Computed values

## clean alpha-phase Al2O3(0001) substrate after F2 adsorption, coverage 0.73 per nm², reacted: split into 2 × F (on Al), 1 F-F bond opened
r2SCAN+rVV10 results
remark: the gap nearly closes, so it's sensitive to the cell and method
nonlocal correlation contribution to the adsorption energy (dispersion): -0.06 eV

## F2/β-Si3N4(0001) adsorption system with site densities of 6.0 per nm² for NH2 and 6.0 per nm² for NH, coverage 0.67 per nm², reacted: split into NH2F (with NH2 from the surface, unbound) and F (on Si), 1 F-F bond opened
r2SCAN+rVV10 results
nonlocal correlation contribution to the adsorption energy (dispersion): -0.08 eV

## SO2Cl2 adsorbate on the clean (111) surface of copper, coverage 1.14 per nm², reacted: split into SO2 (on Cu) and 2 × Cl (on Cu), 2 S-Cl bonds opened
r2SCAN+rVV10 results
nonlocal correlation contribution to the adsorption energy (dispersion): -0.55 eV

## HCl on fluorinated monoclinic HfO2(001) with F_br at 7.6 nm⁻², coverage 0.95 per nm², reacted: split into Cl (on Hf) and H (on O), 1 Cl-H bond opened
r2SCAN+rVV10 results
remark: one of several forms of this termination; the surface is metastable, as it has a lower form
nonlocal correlation contribution to the adsorption energy (dispersion): -0.19 eV

## XeF2 adsorbate on the clean (111) surface of rhodium, coverage 1.01 per nm², reacted: split into Xe (on Rh) and 2 × F (on Rh), 2 Xe-F bonds opened
r2SCAN+rVV10 results
nonlocal correlation contribution to the adsorption energy (dispersion): -0.38 eV

## Cl2 adsorbate on the clean (110) surface of molybdenum, coverage 0.89 per nm², reacted: split into 2 × Cl (on Mo), 1 Cl-Cl bond opened
r2SCAN+rVV10 results
nonlocal correlation contribution to the adsorption energy (dispersion): -0.33 eV

## H2 adsorbed on bare θ-TaN(0001), ending in Ta, coverage 1.12 per nm², reacted: split into 2 × H (on Ta), 1 H-H bond opened
r2SCAN+rVV10 results
remark: the surface is metastable, as it has a lower form
nonlocal correlation contribution to the adsorption energy (dispersion): -0.07 eV

## HCl on clean AlN(10-10), coverage 1.08 per nm², reacted: split into Cl (on Al) and H (on N), 1 Cl-H bond opened
r2SCAN+rVV10 results
nonlocal correlation contribution to the adsorption energy (dispersion): -0.13 eV